Calculations on the Ca-Ta pair (Ca_Hf–Ta_Hf) in monoclinic HfO2 (P21/c) (charge 0, spin 1/2, about C1 symmetry, nucleus: Hf with 7 O at 2.03 to 2.23 Å, 3.2 Å from the atom with the most spin) with r²SCAN on HSE06 geometries (remark: this charge is never the stable one; the isotropic part lacks core polarization) yield an isotropic ¹⁷⁷Hf hyperfine coupling a of -6.77 MHz and an axial ¹⁷⁷Hf hyperfine coupling b (A∥ = a + 2b) of -0.29 MHz.
With PBEsol on HSE06 geometries, we obtain for Sc on Hf's site next to Sr on Hf's site in HfZrO4 (Pc) (polar orthorhombic phase, Hf and Zr in alternate (001) planes, charge 0, spin 1/2, about C1 symmetry, nucleus: Hf with 7 O at 2.02 to 2.24 Å, 2.1 Å from the atom with the most spin) (remark: a lower, rearranged state exists; the isotropic part lacks core polarization) an isotropic ¹⁷⁷Hf hyperfine coupling a of -18.5 MHz and an axial ¹⁷⁷Hf hyperfine coupling b (A∥ = a + 2b) of -0.71 MHz.